Calculated properties

When the Si-Si bond-breaking attack of OH⁻(aq) on the Si(OH)<sub>3</sub>-SiF<sub>3</sub> cluster model of silicon (explicit solvation by 3 further H2O, 1 mol dm⁻³ etchant, by an associative mechanism) is calculated with ωB97M-V/C-PCM//B3LYP-D4 (remark: this method missed its lab check; in ωB97M-V/SMD it lies below a neighboring minimum, so is no barrier from that side), the relative free energy of TS3 (2 H transfers, 25 °C, isolated reactants = 0) is -15.2 kJ mol⁻¹. When Si–N bond cleavage by aqueous OH⁻ in the silicon nitride cluster model SiF<sub>3</sub>-NHSi(NH<sub>2</sub>)<sub>3</sub> (explicit solvation by 3 further H2O, 1 mol dm⁻³ etchant, by an associative mechanism) is calculated with ωB97M-V/C-PCM//B3LYP-D4 (remark: this method missed its lab check; in ωB97M-V/SMD it lies below a neighboring minimum, so is no barrier from that side), the Gibbs free energy of TS3 (H transfer) relative to the separated reactants at 25 °C is -19.5 kJ mol⁻¹. We ran PBE0-D3(BJ)/SMD//B3LYP-D4 on Sn–O bond cleavage in Sn(OH)<sub>3</sub>-OSn(OH)<sub>3</sub> (a cluster model of SnO<sub>2</sub>) by HF in aqueous solution (explicit solvation by 6 further H2O, 1 mol dm⁻³ etchant, mechanism in which the metal first coordinates the new ligand) (remark: this method missed its lab check; the vibrations don't confirm a saddle; includes the metal's uptake of water; the metal may hold too few waters; forms with a further bridge, which can be much lower, were left out) and found that its relative Gibbs energy of TS3 (Sn-O scission, 25 °C, separated reactants = 0) is -71.6 kJ mol⁻¹. We ran LC-ωPBE-D3(BJ)/SMD//B3LYP-D4 on Si–Ge scission in SiGe by F⁻(aq) with NH<sub>4</sub>⁺(aq) (cluster model: SiH<sub>2</sub>(GeH<sub>3</sub>)-GeH<sub>3</sub>) (reactants plus 3 explicit H2O, preformed etchant complex conc. 1 M, associative mechanism) (remark: this method missed its lab check; no saddle was found, so a constrained structure stands in for it) and found that its free energy of the Si–O bond-forming transition state TS3 relative to the isolated reactants at 25 °C is 97.1 kJ mol⁻¹.